Computed values

Q: What does PET-MAD-S 1.6 (machine-learned potential) give for Ta4VWMn2 in P4/mmm (+3% biaxial strain in the (001) plane)?
A: The elastic strain energy is 37.45 meV per atom and the mean in-plane stress σ∥ (positive = tensile) is 12.35 GPa.

Q: What does rigid-ion Morse (force field) give for ZrTiO4 in Pmmm (-1.2% uniaxial strain along [010])?
A: The elastic strain energy is 2.432 meV per atom and the uniaxial normal stress (compression negative) is -5.608 GPa.

Q: What does r²SCAN give for trigonal Cd2Hg2STe3 in P3m1, No. 156 (+1% equibiaxial strain in (0001), other strain components zero)?
A: The elastic strain energy is 1.917 meV per atom and the mean in-plane stress σ∥ (positive = tensile) is 0.912 GPa.

Task: estimate the GGA-PBEsol result for trigonal Ca3Ga3O14SbSi2 in P321, No. 150 (biaxially strained by +3% in the (0001) plane).
Answer: elastic strain energy 10.71 meV per atom and mean in-plane stress σ∥ (positive = tensile) 4.681 GPa

Task: estimate the r²SCAN result for monoclinic Rb2Se5Si2 in C2/c, No. 15 (biaxially strained by -3.6% in the (001) plane).
Answer: elastic strain energy 5.501 meV per atom and mean in-plane stress σ∥ (positive = tensile) -0.879 GPa

Q: What does MACE-MPA-0 (machine-learned potential) give for MnFe3Si4 in R3 (-1.6% biaxial strain in the (0001) plane)?
A: The elastic strain energy is 6.651 meV per atom and the mean in-plane stress σ∥ (positive = tensile) is -6.223 GPa.

Task: estimate the SevenNet-0 (machine-learned potential) result for Ba3Sc2HfO9 in P-3m1 (-0.5% biaxial strain in the (0001) plane).
Answer: elastic strain energy 0.474 meV per atom and mean in-plane stress σ∥ (positive = tensile) -1.018 GPa

Q: What does GGA-PBEsol give for orthorhombic As2GaIn3Sb2 in Pmm2, No. 25 (biaxially strained by +1.5% in the (001) plane)?
A: The elastic strain energy is 2.788 meV per atom and the mean in-plane stress σ∥ (positive = tensile) is 0.996 GPa.

Task: estimate the BEEF-vdW result for Cu2CdSnTe4 in I-42m (-2.4% biaxial strain in the (110) plane).
Answer: elastic strain energy 8.297 meV per atom and mean in-plane stress σ∥ (positive = tensile) -1.742 GPa

Task: estimate the MACE-MPA-0 (machine-learned potential) result for tetragonal InPt2SbTi2 in I-42d, No. 122 (biaxially strained by +2.4% in the (001) plane).
Answer: elastic strain energy 11.71 meV per atom and mean in-plane stress σ∥ (positive = tensile) 3.817 GPa

Q: What does PET-MAD-S 1.6 (machine-learned potential) give for HfNb2MoC4 in C2/m (+1.5% uniaxial strain along [001], other dimensions held)?
A: The elastic strain energy is 3.461 meV per atom and the uniaxial normal stress (compression negative) is 6.438 GPa.

Q: What does MACE-MPA-0 (machine-learned potential) give for Ta4VPd in Amm2 (+1% uniaxial strain along [100])?
A: The elastic strain energy is 0.600 meV per atom and the uniaxial normal stress (compression negative) is 1.142 GPa.

Q: What does PET-MAD-S 1.6 (machine-learned potential) give for orthorhombic LaZn2 in Imma, No. 74 (biaxially strained by +1.5% in the (010) plane)?
A: The elastic strain energy is 2.210 meV per atom and the mean in-plane stress σ∥ (positive = tensile) is 1.058 GPa.

Task: estimate the PET-OMat-S (machine-learned potential) result for chalcopyrite ZnSnAs2 in I-42d (-1.5% biaxial strain in the (001) plane).
Answer: elastic strain energy 2.762 meV per atom and mean in-plane stress σ∥ (positive = tensile) -1.164 GPa

Task: estimate the r²SCAN+rVV10 result for CaO (uniaxially strained by +1.2% along [110]).
Answer: elastic strain energy 1.102 meV per atom and uniaxial normal stress (compression negative) 2.344 GPa

Q: What does GGA-PBEsol give for trigonal La2LuO9Y3 in P3m1, No. 156 (uniaxially strained by -2.4% along [0001])?
A: The elastic strain energy is 2.933 meV per atom and the uniaxial normal stress (compression negative) is -2.607 GPa.